Computed values

r²SCAN+rVV10 predicts that C$_{11}$H$_{12}$O$_6$ (space group P-1) has a bulk modulus of 14 GPa.